{"formula": "Tl2ICl", "sg": "Pm", "xc": "DFT-LDA", "largest normal-mode wavenumber at the simulation cell's Brillouin-zone center [1/cm]": 119.0}
{"formula": "Li2 Mg1 S4 Sn1", "sg": "I-42m, tetragonal", "xc": "HSE06 hybrid DFT", "largest normal-mode wavenumber at the simulation cell's Brillouin-zone center [1/cm]": 367.6}
{"formula": "Au2 Ca4 P4 Pd1 Pt1", "sg": "Imm2, orthorhombic", "xc": "r2SCAN meta-GGA", "largest normal-mode wavenumber at the simulation cell's Brillouin-zone center [1/cm]": 360.3, "E_mix (ref. Ca2PdAuP2 and Ca2PtAuP2, both P-6m2) [meV/atom]": -1.652}
{"formula": "RuAl3", "sg": "P42/mnm", "xc": "DFT (PBEsol)", "largest normal-mode wavenumber at the simulation cell's Brillouin-zone center [1/cm]": 436.8}